{"formula": "Ga4Nb2Zr3(10-10) surface", "sg": "P63/mcm", "xc": "r2SCAN", "surface energy [J/m²]": 1.8}